[PBEsol] 24R-ZnS [R3m], -1% uniaxial strain along [0001]: lattice parameter along the a axis = 3.798 Å, lattice constant c = 73.58 Å, ρ_calc = 4.226 g/cm³, average nearest-neighbor distance = 2.313 Å, distance from sulfur to the closest atom in its first coordination shell = 2.311 Å, longest S–neighbour distance in the first coordination sphere = 2.319 Å [observed: unstrained ZnS (21R, R3m): a = 3.82, c = 65.52 Å; unstrained ZnS (phase not stated): density 4 g/cm³]